## D03 Fe3Ge, (110) plane strained biaxially by +3%
DFT-HSE06 results
computed E_g: 0.0 eV

## InGa3P2Sb2 (#156), same cell size and shape as InAl3P2Sb2
PET-OMat-S (machine-learned potential) results
minimum optical phonon frequency ω_min at the Γ point (imaginary modes negative): 35.02 cm^-1

## Ag2HgSnS3Se (Cm), -2% uniaxial strain along [010]
r²SCAN+SOC results
atomic volume: 25 Å3/atom

## GeO2 (Ibam), at 6 GPa
HSE06+D3 results
minimum optical phonon frequency ω_min at the Γ point (imaginary modes negative): 156.4 cm^-1

## Hf2Nb7 (#12)
PET-OMat-S (machine-learned potential) results
isotropic shear modulus μ (Hill approximation): 25.30 GPa
Young's modulus (Voigt–Reuss–Hill average): 71.66 GPa
max. Γ phonon freq. (computed cell): 177.5 cm^-1
Poisson's ratio from the Hill-averaged bulk and shear moduli: 0.416
isotropic aggregate V_P: 4.254 km/s
transverse sound velocity v_t of the polycrystalline aggregate: 1.612 km/s

## LiZnNO4 (#82)
AFQMC results
crystal binding energy relative to isolated atoms: 3.652 eV/atom

## Zr2Ru (#164), same cell size and shape as Ta2Ru
DFT-HSE06 results
remark: without LO-TO splitting
top zone-centre optical mode: 247 cm^-1

## BaCo2Ge2 (#139)
DFT-HSE06 results
minimum optical phonon frequency ω_min at the Γ point (imaginary modes negative): 103.8 cm^-1